PdP4F12 (space group I-43m), (211) surface by r²SCAN+rVV10 => E_surf 0.12 J/m^2
Ge3Se2Te (10-12) (space group P3m1, trigonal) by r²SCAN+D4 => E_surf 0.31 J/m^2